Within MACE-MPA-0 (machine-learned potential), Ta4RhNi in I422 is found to have a shear modulus (Hill average) of 60.42 GPa, a Young's modulus (Hill average) of 167.6 GPa, an elastic constant C11 of 344.6 GPa, an elastic constant C12 of 239.7 GPa, an elastic constant C13 of 176.9 GPa and an elastic constant C33 of 355.7 GPa.
Hf2Ta3As4 in Cm was studied in PET-MAD-S 1.6 (machine-learned potential), where its shear modulus (Hill average) equals 60.56 GPa, its Young's modulus (Hill average) equals 152.8 GPa, its Poisson's ratio (Hill average) equals 0.262, its longitudinal speed of sound in a polycrystal equals 4.089 km/s, its transverse speed of sound in a polycrystal equals 2.323 km/s and its elastic Debye temperature equals 284.6 K.
Within PET-OMat-S (machine-learned potential), Pb5S2Te4Zn in Cm, No. 8 is found to have a shear modulus (Hill average) of 5.53 GPa, a Young's modulus (Hill average) of 15.19 GPa, a Poisson's ratio (Hill average) of 0.374, a longitudinal speed of sound in a polycrystal of 2.014 km/s, a transverse speed of sound in a polycrystal of 0.902 km/s and an elastic Debye temperature of 93.38 K.
Cu7Fe in I4/mmm, No. 139 was studied in PET-OMat-S (machine-learned potential), where its shear modulus (Hill average) equals 47.57 GPa, its Young's modulus (Hill average) equals 128.3 GPa, its elastic constant C11 equals 176.7 GPa, its elastic constant C12 equals 119.0 GPa, its elastic constant C13 equals 128.1 GPa and its elastic constant C33 equals 168.1 GPa.